Th2PI2 in P-3m1
functional: r2SCAN+D4
mass per unit volume: 7.44 g/cm^3
energy relative to competing phases: -91 meV atom⁻¹
density of states at the Fermi level: 0.49 per eV per atom